Crystal & Space group & Theory & Remark & ΔH$_{mix}$ relative to ZnO (F$\bar{4}$3m) and CdO (F$\bar{4}$3m) [meV atom⁻¹] \\
\hline
ZnCd3O4 & P-43m & PBEsol+D3(BJ) & doubtful: it includes the strain energy of another functional's geometry & 9.524 \\